Simulation summary

* scheelite zirconium germanate, (001) surface, 5.3 Å film: HSE06@PBE electron affinity χ 3.24 eV
* 3C-gallium phosphide, (110) surface, 5.8 Å film: HSE06@PBE electron affinity χ 4.82 eV [lab value: electron affinity 3.45 eV (single crystal, (110) face, cleaved surface, approximate preliminary value, photoemission)]
* NiWO4 in P2/c, (001) surface, 7.4 Å film: revPBE (remark: doubtful: it includes the strain energy of another functional's geometry) E$_{surf}$ 0.88 J/m2
* Zr$_{3}$C$_{2}$ in R-3c, (0001) surface, 8.0 Å film: r²SCAN ⟨d$_{NN}$⟩ 2.256 Å, slab thickness between the outermost nuclei 5.151 Å, minimum atomic pair distance r$_{min}$ 2.218 Å